aqueous half-reaction [Cu(C2F3O2)(H2O)5]⁺ + e⁻ ⇌ [Cu(C2F3O2)(H2O)3] + 2 H2O, ligand, in any protonation state: trifluoroacetate by ωB97M-V/SMD//B3LYP-D4 with 12 explicit outer waters (remark: the method's mean absolute error on like measurements is 0.19 V) -> E° vs SHE 0.05 V
elemental silver, silver-vacancy-assisted migration of silver-site cobalt, path: the lowest for long-range travel by r²SCAN (remark: a rival form or path lies close; the same calculation in PBEsol missed its lab check) -> activation volume for migration (positive when the barrier increases with pressure) 3.3 Å3, strain derivative of the migration barrier for biaxial strain in the (111) plane (tensile positive), minimum over orientations -31 meV/%, dE_m/dε for in-plane biaxial strain, (111) plane (ε > 0 in tension, max. over orientations) -15 meV/%, minimum strain derivative of the migration barrier over orientations, uniaxial stress along [100] (tensile strain positive) -47 meV/%, (∂E<sub>m</sub>/∂ε)_max over orientations, uniaxial stress along [100], tension positive 19 meV/%
PH3 adsorbed on Ni/Si-terminated NiSi(010) (axes b < a < c) by RPBE//rev-vdW-DF2 (remark: the same calculation in rev-vdW-DF2 missed its lab check on binding energies) -> harmonic ΔG<sub>ads</sub> at 200 °C, 10 Pa 0.67 eV, harmonic ΔG<sub>ads</sub> at 300 °C, 10 Pa 0.89 eV, harmonic ΔG<sub>ads</sub> at 400 °C, 10 Pa 1.12 eV
gas-phase reaction [Zr(OEt)4]2 → 2 Zr(OEt)4 by a collision-limit estimate on PBE0-D3(BJ) (remark: not checked against measurements) -> upper-bound log10 k(p→∞) at 200 °C, with k in s⁻¹ 6.2, upper-bound log10 k(p→∞) at 300 °C, with k in s⁻¹ 8.9, upper-bound log10 k(p→∞) at 400 °C, with k in s⁻¹ 10.7
amorphous InGaZnO4, O atom (neighbours Ga at 1.89 Å (which has 3 O), Zn at 1.99 Å (4 O), Zn at 2.01 Å (4 O), Ga at 2.34 Å (5 O); 1.63 Å from the defect) at an O vacancy holding one H (charge -1; as H on metal; the missing O was bonded to 2 Ga and 2 Zn; nearest metals Zn at 2.0 Å, Ga at 2.0 Å, Zn at 2.0 Å, Ga at 2.4 Å and Zn at 3.3 Å) by HSE06 ΔSCF on r2SCAN geometries (remark: not checked against measurements; a learned potential made the glass; metals trap two of the electrons, and in HSE06 such forms are almost never as stable as charge +1; without the cell's charged background, about 0.2 eV higher per unit of positive charge) -> O 1s chemical shift in binding energy, referenced to the average of all O sites in the defect-free film -0.68 eV
disordered RuO2 layer on Ru(0001), with 3.8 OH per nm² (a model of ruthenium's native oxide), HfCl4 adsorbed on a full inhibitor layer of aniline (bound by aniline + OH* → C6H6N* + H2O; 3.8 per nm²), less one molecule per cell,, 1.57 nm² cell by transition-state theory on r2SCAN+rVV10 (remark: not checked against measurements; its electronic state is in doubt; one patch of a glass that a learned potential made; with estimated vibrations) -> Arrhenius parameter E<sub>a</sub> of molecular desorption at 250 °C 1.50 eV, log10 of the prefactor of molecular desorption in s⁻¹ at 250 °C 18.7, log10 of the first-order rate constant for molecular desorption in s⁻¹ at 150 °C 0.8, log10 of the first-order rate constant for molecular desorption in s⁻¹ at 250 °C 4.2, log10 of the first-order rate constant for molecular desorption in s⁻¹ at 350 °C 6.6
4-monolayer-thick WSe<sub>2</sub> film stacked AbA/BcB/CbC/BaB from bottom to top, stacking sequence read from the bottom up, capital letters denote anions by HSE06 on r2SCAN+rVV10 geometries (remark: not checked against measurements) -> share of the CBM partial charge density in layer 1 from the bottom 18 %, share of the CBM partial charge density in layer 2 from the bottom 38 %, share of the CBM partial charge density in layer 3 from the bottom 35 %, share of the CBM partial charge density in layer 4 from the bottom 9 %
polar orthorhombic (Pca21) ZrO2 with Sc on 6.25% of the cation sites and Ta on 6.25% of the cation sites, stress-free, one quasi-random Zr28Sc2Ta2O64 cell, single domain, axis 1 the long one and 3 along the polarization as counted from fluorite by LDA (remark: not checked against measurements) -> stiffness matrix element C11 399 GPa, stiffness matrix element C22 392 GPa, stiffness matrix element C33 373 GPa, stiffness matrix element C23 132 GPa, stiffness matrix element C13 126 GPa, stiffness matrix element C12 163 GPa
a-InGaZnO (In:Ga:Zn = 1:4:1), Zn atom (neighbours O at 1.95, 2.01, 2.05 and 2.26 Å; nearest metal Ga at 2.81 Å; 1.78 Å from the defect) at an O vacancy (charge +1; the missing O was bonded to 2 Ga and 1 Zn; nearest metals Zn at 1.8 Å, Ga at 1.8 Å, Ga at 2.3 Å, Zn at 3.5 Å and In at 3.6 Å) by LAK on r2SCAN geometries (remark: a learned potential made the glass; this form is never the stable one in HSE06) -> integrated s spin density within the atom's PAW sphere 0.033 electrons, on-site p spin magnetisation within the PAW radius 0.043 electrons, d-orbital spin population in the atom's PAW sphere 0.017 electrons
W on the Al sublattice at the Σ5 (210)[001] symmetric tilt GB of Cu3Au-type Al<sub>3</sub>Sc, Al substitutional site, 1.9 Å off the boundary plane, 1 solute/1.12 nm² by r²SCAN (remark: not checked against measurements) -> segregation energy relative to a substitutional site in bulk Al<sub>3</sub>Sc (negative = favorable segregation) -0.85 eV
HI adsorbed on Si(100)-(2×1) with one OH and one H per dimer, all OH on the same side of the row, coverage 0.85 × 10¹⁴ cm⁻², molecular state by r2SCAN+rVV10 (remark: at best metastable, as a reacted form is lower in r2SCAN+rVV10) -> distortion energy of the surface on adsorption 0.05 eV, adsorbate deformation energy 0.00 eV, ΔE<sub>int</sub> of the deformed adsorbate and slab -0.36 eV, non-local van der Waals contribution to the adsorption energy -0.15 eV, adsorption-induced change in zero-point energy 0.04 eV, highest harmonic ν̃ of the adsorbate 2269 1/cm
adsorbed CH<sub>2</sub>NH on Si-terminated C54-TiSi<sub>2</sub>(111) by rev-vdW-DF2 -> change in zero-point vibrational energy (ZPVE) upon adsorption 0.08 eV, adsorbate net charge from Bader charge analysis -1.23 e, change in work function due to adsorption of one adsorbate per 1.36 nm² -0.44 eV, highest unscaled harmonic adsorbate frequency ω<sub>max</sub> 3398 1/cm